Simulation summary

| Crystal | Space group | Theory | Volume [Å³/atom] |
|---|---|---|---|
| CsRb₂Mn₂F₉ | #194 | PBE+U | 18.5 |